| crystal | system | method | remark | electron injection barrier at the electrode from which the polarization points away [eV] | n-type Schottky barrier with polarisation pointing towards the interface [eV] | hole barrier height for polarization directed away from the interface [eV] | depth of the valence-band maximum below the electrode Fermi level (P toward the interface) [eV] |
|---|---|---|---|---|---|---|---|
| FE BaTiO3 (tetragonal, P4mm, (001) orientation) between the Co-terminated faces of two CoAl(001) electrodes shorted together | 16 cation planes thick, ending in TiO2 below and BaO above, CsCl-type CoAl strained to fit the film, abrupt single-domain model, polarized away from the top interface | HSE06 band edges on the r²SCAN+rVV10 line-up | this method missed its lab check; sensitive to spin; carriers spilled into the film in r2SCAN+rVV10, so barriers and fields reflect a pinned band edge, not the interface | 0.92 | 0.33 | 2.40 | 2.99 |
| short-circuited Ru(0001)/Hf0.5Zr0.5O2(111)/Ru(0001) capacitor with a polar Pca2_1 film | 6 cation planes thick, ordered alloy, hcp Ru strained to fit the film, abrupt single-domain model, polarization counted from cubic fluorite, with Nb in place of all the outermost cations and 1/2 O added for each outermost cation at its top interface, polarized away from the top interface | HSE06 band edges on the r²SCAN+rVV10 line-up | this method missed its lab check | 1.80 | 2.46 | 3.92 | 3.27 |
| ferroelectric t-KNbO3(001) (P4mm) between (001)-oriented silver plates with no voltage across them | t_FE = 16 cation layers, NbO2 bottom termination, KO top termination, fcc Ag strained to the FE lattice, sharp interfaces, single domain, P↑ (spontaneously flipped from P↓) | spin-polarized r²SCAN+rVV10 on geometries relaxed without spin | the same calculation in HSE06 missed its lab check; sensitive to the k-mesh; carriers spilled into the film in r2SCAN+rVV10, so barriers and fields reflect a pinned band edge, not the interface | -0.60 | 0.62 | 2.59 | 1.37 |
| FE PbTiO3 (tetragonal, P4mm, (001) orientation) between the Rh-terminated faces of two RhAl(001) electrodes shorted together | t_FE = 17 cation layers, PbO-terminated, RhAl (CsCl type) strained to the FE lattice, sharp interfaces, single domain | TASK on r²SCAN+rVV10 geometries | the same calculation in HSE06 missed its lab check; the electrode is strained by up to 7.8% | 1.08 | 0.72 | 1.47 | 1.83 |
| tetragonal (P4mm) BaTiO3(001) sandwiched between RuO2-terminated SrRuO3(001) electrodes under short-circuit conditions | t_FE = 21 cation layers, BaO-terminated, cubic perovskite SrRuO3 strained to the FE lattice, sharp interfaces, single domain | PBEsol on r²SCAN+rVV10 geometries | the same calculation in HSE06 missed its lab check; sensitive to spin; a band edge is near the Fermi level in r2SCAN+rVV10, so carriers may spill into the film | 0.82 | 0.05 | 0.99 | 1.76 |
| shorted MFM stack of RuAl(110)/o-ZrO2(001) (Pca21)/RuAl(110) | thickness 8 cation planes, CsCl-structured RuAl strained in plane to the ferroelectric, atomically sharp interfaces, monodomain, polarization with respect to the cubic fluorite phase | TASK on r²SCAN+rVV10 geometries | the same calculation in HSE06 missed its lab check | 1.92 | 2.12 | 3.20 | 3.00 |
| a shorted capacitor of polar (Pca21) Hf0.5Zr0.5O2 (001) between W(110) electrodes | 8 cation planes thick, ordered alloy, bcc W strained to fit the film, abrupt single-domain model, polarization counted from cubic fluorite, with Al in place of all the outermost cations and 1/2 O removed for each outermost cation at its top interface, polarized toward the top interface | r²SCAN+rVV10 | the same calculation in HSE06 missed its lab check | 1.61 | 1.47 | 3.01 | 3.14 |
| wurtzite Al0.67Sc0.33N(0001) film sandwiched between Ti-terminated TiC(111) electrodes under short-circuit conditions | 8 cation layers thick, ordered alloy with minority cations in zigzag chains, rock-salt TiC strained to match the film, abrupt interfaces, single domain | LDA on r²SCAN+rVV10 geometries | the same calculation in HSE06 missed its lab check; the electrode is strained by up to 7.1%; a band edge is near the Fermi level in r2SCAN+rVV10, so carriers may spill into the film | 0.45 | 0.09 | 2.22 | 2.58 |